DFT results

We ran rev-vdW-DF2 on Ti(HF)(NH)* formation from Ti(NH2)F* on N/Ti-terminated TiN(100) (remark: this method missed its lab check; probably too high; only an estimate, as no saddle converged; a reactant or product has no intact minimum) and found that its forward activation barrier from the adsorbed reactant is 2.94 eV.
When the reaction CH2C(C)CH* → CH2CC* + CH* on Ru(0001) precovered with 3.9 O per nm² (1.02 nm² cell) is calculated with r2SCAN+rVV10//rev-vdW-DF2 (remark: the same calculation in rev-vdW-DF2 missed its lab check on clean surfaces' barriers), the forward activation barrier from the adsorbed reactant is 0.90 eV, the reverse activation energy relative to the separately adsorbed products is 1.20 eV and the transition-state destabilisation relative to the clean surface, both energies referenced to the gas (positive = less stable) is 0.91 eV.
When HCO* → CH* + O* on Ni(111) is calculated with RPBE//rev-vdW-DF2, the forward activation barrier from the adsorbed reactant is 1.10 eV.
We ran r2SCAN+rVV10//rev-vdW-DF2 on PFO* → PF* + O* on Mo(110) (remark: the same calculation in rev-vdW-DF2 missed its lab check) and found that its forward activation barrier from the adsorbed reactant is 0.48 eV.
We ran rev-vdW-DF2 on the dissociation of adsorbed CH3NCH into adsorbed CH3NC and adsorbed H on the Si-terminated (021) surface of C49-TiSi2 (indexed with a < c < b) (remark: this method missed its lab check) and found that its forward activation barrier from the adsorbed reactant is 0.67 eV.
We ran r2SCAN+rVV10//rev-vdW-DF2 on the reaction SiH* → H* + Si* on Mo/Si-terminated tetragonal MoSi2(110) (remark: the same calculation in rev-vdW-DF2 missed its lab check) and found that its forward activation barrier from the adsorbed reactant is 0.30 eV.
When the elementary step CO2* → CO* + O* at the Ni/Si-terminated (111) surface of NiSi is calculated with optB88-vdW//rev-vdW-DF2 (remark: the same calculation in rev-vdW-DF2 missed its lab check), the forward activation barrier from the adsorbed reactant is 0.53 eV and the saddle-point energy with respect to the gaseous reactant is -0.41 eV.
We ran optB88-vdW//rev-vdW-DF2 on scission of chemisorbed CH3N into adsorbed CH2N and adsorbed H on CsCl-type RuSi(110) with Ru/Si termination (remark: the same calculation in rev-vdW-DF2 missed its lab check) and found that its forward activation barrier from the adsorbed reactant is 0.97 eV.
When CH3CH2CH2* → CH3CHCH2* + H* on Rh(211) is calculated with rev-vdW-DF2 (remark: this method missed its lab check), the forward activation barrier from the adsorbed reactant is 0.10 eV.
When the reaction Si(CH3)3(N(C(CH3)(NCH(CH3)2))(CH(CH3)2))* → iPr-amd* + Si(CH3)3* on Cu(111) (iPr-amd: N,N'-diisopropylacetamidinate) is calculated with RPBE//rev-vdW-DF2 (remark: the surface itself rearranges; the reactant is unbound in this method, so this means little), the forward activation barrier from the adsorbed reactant is 2.60 eV.
We ran RPBE//rev-vdW-DF2 on the loss of one CH3CH(CH2)CH3 ligand from Al(CH3CH(CH2)CH3)3F* to form Al(CH3CH(CH2)CH3)2F* + CH3CH(CH2)CH3* on the aluminum/iridium-terminated IrAl(110) facet (remark: a bond is so stretched that an adsorbate may be little more than its pieces; the barrier may be far too high, as the path may not begin at the reactant's lowest pose; the path may not begin at the reactant's pose) and found that its forward activation barrier from the adsorbed reactant is 0.76 eV.
When CF3CHO* → CF3CO* + H* on Ir(211) is calculated with r2SCAN+rVV10//rev-vdW-DF2 (remark: the same calculation in rev-vdW-DF2 missed its lab check), the forward activation barrier from the adsorbed reactant is 0.20 eV and the saddle-point energy with respect to the gaseous reactant is -2.02 eV.
We ran optB88-vdW//rev-vdW-DF2 on the reaction Mo(N(CH3)2)* → Mo(CH3NCH2)* + H* on Mo/N-terminated β-Mo2N(001) (remark: the same calculation in rev-vdW-DF2 missed its lab check; the barrier may be too low, as DFT didn't follow the whole path) and found that its forward activation barrier from the adsorbed reactant is 0.96 eV.